SrLi2 (space group P6/mmm) by r2SCAN meta-GGA → basal-plane resistivity scaling figure of merit (ρ_0λ) 13.48 10⁻¹⁶ Ω m², ρλ product along [001] 19.43 10⁻¹⁶ Ω m²
AlCl₆MgTl (space group P312) by r2SCAN meta-GGA (remark: without LO-TO splitting) → top zone-centre optical mode 376 cm⁻¹
V5Sn (space group Cmmm) by PET-MAD-S 1.6 (machine-learned potential) → isotropic shear modulus μ (Hill approximation) 66.20 GPa, E_Hill 176.0 GPa, ν_H 0.330, longitudinal wave speed c_L in a polycrystal 6.048 km s⁻¹, speed of sound (shear waves, polycrystal) 3.050 km s⁻¹, Debye characteristic temperature from elastic data 417.3 K
Cu₂RuSc₂ (space group I4/mmm) by PET-OMat-S (machine-learned potential) → lowest q = 0 optical phonon frequency ν_opt (minus sign if imaginary) 119.8 cm⁻¹
Y2CoGe3 (space group Cm) by r2SCAN+rVV10 → density of states N(E) averaged over approximately E_F ± 0.2 eV 0.512 states/eV per atom
TaRu3 (space group P63/mmc) by SevenNet-0 (machine-learned potential) → enthalpy of formation -0.2 eV/atom
CuLiSc₂Se₄ (space group I4̄2m), +5.4% shear strain between [100] and [001] by r2SCAN+D3(BJ)-ATM → lowest q = 0 optical phonon frequency ν_opt (minus sign if imaginary) 57.56 cm⁻¹, average ε_∞ 6.303, directionally averaged long-wavelength refractive index 2.511
AsBi₂Sb₅Ti₄ (space group Amm2) by DFT (PBEsol) → density of states N(E) averaged over approximately E_F ± 0.4 eV 0.457 states/eV per atom